First-principles data

Within PET-OMAD-S (machine-learned potential), orthorhombic Ca2Co2BSi (space group Immm, no. 71) (-2% biaxial strain in the (100) plane) is found to have a strain-induced change in total energy of 5.717 meV per atom and an average in-plane stress (σxx + σyy)/2 (tensile > 0) of -2.735 GPa.
Within PBE0, trigonal MgHg2SeTe2 (space group P3m1, no. 156) is found to have an atomic volume of 33 Å³ per atom.
Within r²SCAN, Zr2AgAl (space group Pmmm) is found to have a ΔHf of -0.2 eV/atom.
tetragonal Cs4GaBr5 (space group I4, no. 79) was studied in TASK (remark: doubtful), where its harmonic mean of the directional hole effective masses equals 4.399 mₑ.
monoclinic ordered LiAlS1.5Se0.5 (space group C2, no. 5) was studied in r2SCAN+D3(BJ)-ATM, where its atomic volume equals 20 Å³ per atom.
monoclinic ordered LiBa0.5Ca0.5Sb0.75As0.25 (space group Cm, no. 8) was studied in GGA-PBEsol (remark: doubtful: it relaxed to a cell whose proportions differ from the given one's by over 8%), where its vL (polycrystal) equals 4.188 km s⁻¹, its transverse acoustic velocity vT in polycrystalline form equals 2.589 km s⁻¹ and its ΘD (elastic) equals 287.2 K.
Within SevenNet-l3i5 (machine-learned potential), orthorhombic TaMo3Ni2 (space group Fmm2, no. 42) is found to have a shear modulus (VRH average) of 37.19 GPa, a Young's modulus (Voigt–Reuss–Hill average) of 105.4 GPa, an isotropic Poisson ratio (VRH) of 0.418, a vL (polycrystal) of 4.852 km s⁻¹, a transverse acoustic velocity vT in polycrystalline form of 1.825 km s⁻¹ and a ΘD (elastic) of 252.7 K.
Within PBEsol+SOC, Fe3CoNi (space group Cmcm) is found to have an electronic DOS in a window of about ±0.4 eV centered on the Fermi energy of 1.138 states/eV per atom, a maximum site-projected spin moment of 2.521 Bohr magnetons and a maximum on-site orbital magnetic moment (absolute value) of 0.058 Bohr magnetons.